DFT results

Bi3In5S12 (C2/m)
functional: r²SCAN
avg. Bader charge (Bi): 1.37 e
avg. Bader charge (In): 1.44 e
avg. Bader charge (S): -0.94 e

Ca2Ir3Si5 (C2/c)
functional: r²SCAN
avg. Bader charge (Ca): 1.39 e
avg. Bader charge (Ir): -1.88 e
avg. Bader charge (Si): 0.57 e

Ca2YMgO (P4/mmm)
functional: r²SCAN
avg. Bader charge (Ca): 1.23 e
avg. Bader charge (Y): 0.81 e
avg. Bader charge (Mg): -1.69 e
avg. Bader charge (O): -1.58 e

SrEu2Al2Ge4 (C2/m)
functional: r²SCAN
avg. Bader charge (Sr): 1.37 e
avg. Bader charge (Eu): 1.23 e
avg. Bader charge (Al): 1.49 e
avg. Bader charge (Ge): -1.70 e

AgMgVCl6 (P-31c)
functional: r2SCAN+U
avg. Bader charge (Ag): 0.68 e
avg. Bader charge (Mg): 1.74 e
avg. Bader charge (V): 1.79 e
avg. Bader charge (Cl): -0.70 e

BaAgGa2Si (Imm2)
functional: r²SCAN
avg. Bader charge (Ba): 1.22 e
avg. Bader charge (Ag): -0.41 e
avg. Bader charge (Ga): -0.11 e
avg. Bader charge (Si): -0.58 e

CuCNH2S2 (P212121)
functional: r²SCAN
avg. Bader charge (Cu): 0.52 e
avg. Bader charge (C): 0.28 e
avg. Bader charge (N): -1.28 e
avg. Bader charge (H): 0.47 e
avg. Bader charge (S): -0.23 e

Pd3SbO8 (R-3m)
functional: r²SCAN
avg. Bader charge (Pd): 1.41 e
avg. Bader charge (Sb): 2.92 e
avg. Bader charge (O): -0.89 e

HgGa4P4Se (R3m)
functional: r²SCAN
avg. Bader charge (Hg): 0.35 e
avg. Bader charge (Ga): 0.92 e
avg. Bader charge (P): -0.85 e
avg. Bader charge (Se): -0.63 e

Cs2Bi2SnS6 (C2/m)
functional: r2SCAN+rVV10
avg. Bader charge (Cs): 0.82 e
avg. Bader charge (Bi): 1.37 e
avg. Bader charge (Sn): 1.71 e
avg. Bader charge (S): -1.01 e

C12H10N2O7S2Zn2 (P-1)
functional: r2SCAN+rVV10
avg. Bader charge (N): -1.35 e
avg. Bader charge (H): 0.22 e
avg. Bader charge (Zn): 1.38 e
avg. Bader charge (C): 0.17 e
avg. Bader charge (O): -1.35 e
avg. Bader charge (S): 2.60 e

C12H12BrPS (P-1)
functional: r2SCAN+rVV10
avg. Bader charge (C): -0.20 e
avg. Bader charge (H): 0.06 e
avg. Bader charge (P): 2.68 e
avg. Bader charge (S): -1.03 e
avg. Bader charge (Br): -0.04 e

NaNiHP2O7 (P-1)
functional: r2SCAN+U
avg. Bader charge (Na): 0.90 e
avg. Bader charge (Ni): 1.45 e
avg. Bader charge (H): 0.66 e
avg. Bader charge (P): 3.88 e
avg. Bader charge (O): -1.54 e

Hf2Co2Ni5 (C2/m)
functional: r²SCAN
avg. Bader charge (Hf): 1.65 e
avg. Bader charge (Co): -0.31 e
avg. Bader charge (Ni): -0.54 e

Sc3Hf5As8 (R-3m)
functional: r²SCAN
avg. Bader charge (Sc): 1.62 e
avg. Bader charge (Hf): 1.77 e
avg. Bader charge (As): -1.71 e

Cs2KAg3As2 (R-3m)
functional: r2SCAN+rVV10
avg. Bader charge (Cs): 0.69 e
avg. Bader charge (K): 0.82 e
avg. Bader charge (Ag): -0.13 e
avg. Bader charge (As): -0.90 e